Simulation summary

SG4 predicts that Pb3Sn3S2Se4 (space group P-3m1, trigonal) has an enthalpy of formation of -0.5 eV per atom.
WC gives ordered CdSe0.5Te0.5 (space group I-42d, tetragonal) (remark: doubtful: it includes the strain energy of another functional's geometry) an enthalpy of formation of -0.5 eV per atom.
rev-vdW-DF2 predicts that Y4GaPS2 (space group P2/m) (remark: doubtful: it includes the strain energy of another functional's geometry) has an enthalpy of formation of -1.7 eV per atom.
PET-OMat-S (machine-learned potential) gives Sr2CdPSb (space group Cmc21, orthorhombic) an enthalpy of formation of -0.9 eV per atom.
r2SCAN meta-GGA predicts that Sn2Zn3O5 (space group R3m, rhombohedral) has an enthalpy of formation of -1.3 eV per atom.
r2SCAN meta-GGA gives ZrRhCuSi2 (space group I-4m2, tetragonal) an enthalpy of formation of -0.8 eV per atom.
HSE06 hybrid DFT predicts that Ti2Cr (space group Cmcm, orthorhombic) has an enthalpy of formation of 0.4 eV per atom.
r2SCAN+D4 gives KBaSb (space group F-43m) an enthalpy of formation of -1.0 eV per atom.